Calculated properties

compound; functional; remark; result
Pd(111) on V-ended SrVO3(001) (cubic perovskite structure); r2SCAN+rVV10; -; "work of separation (WoS) 1.51 J m-2; W_adh (upper limit 2 × metal surface energy) 1.51 J m-2; contact angle 101 degrees; separation between the metal and substrate slabs 2.29 Å"
CrBr3 in bilayer form; r2SCAN+rVV10; -; "interlayer separation energy 0.206 J m-2; shear-mode force constant per unit area 10.3 GPa/nm; interlayer gap between outermost atomic planes 3.263 Å"
MgO(100)/Cu2CdSnTe4(001); r2SCAN+rVV10; -; "work of interfacial separation 0.40 J m-2; shortest distance across the interface 2.03 Å; potential step due to the interface dipole -0.79 eV"
P-3m1 PtSe2(0001) on Pm-3n W(111); r2SCAN+rVV10; -; "work of interfacial separation 2.66 J m-2; shortest distance across the interface 2.54 Å; work function difference (film minus the substrate) 0.50 eV"
hexagonal La(0001)/cubic LaAlO3(110); r2SCAN+rVV10; this method failed a lab check: work of separation; work of interfacial separation 1.86 J m-2
Au(111) on Li2SiO3(100) (lithium metasilicate structure); r2SCAN+rVV10; this method failed a lab check: a work of adhesion's change between two substrates; "work of separation (WoS) 0.51 J m-2; W_adh (upper limit 2 × metal surface energy) 0.51 J m-2; contact angle 126 degrees"
NiGe(001)/Ba2HfS4(001); r2SCAN+rVV10; this method failed a lab check: work of separation; work of interfacial separation 0.72 J m-2
YSi(010)/MgCl2(0001); r2SCAN+rVV10; this method failed a lab check: work of separation; work of interfacial separation 0.24 J m-2
La2O2S(0001)/Si2N2O(110); r2SCAN+rVV10; -; "work of interfacial separation 2.44 J m-2; shortest distance across the interface 1.64 Å; potential step due to the interface dipole -2.11 eV"
rhombohedral InSe(0001)/Y2SiO5(10-1); r2SCAN+rVV10; -; "work of interfacial separation 0.29 J m-2; shortest distance across the interface 3.01 Å; potential step due to the interface dipole -0.47 eV"
Pm-3m TlCl(110) on Cmc21 Mg2PN3(100); r2SCAN+rVV10; -; "work of interfacial separation 0.78 J m-2; shortest distance across the interface 2.51 Å; potential step due to the interface dipole 0.69 eV"
K(110) on B-terminated Ta2B(001); r2SCAN+rVV10; -; "work of separation (WoS) 1.31 J m-2; W_adh (upper limit 2 × metal surface energy) 0.26 J m-2; contact angle 0 degrees; separation between the metal and substrate slabs 2.49 Å"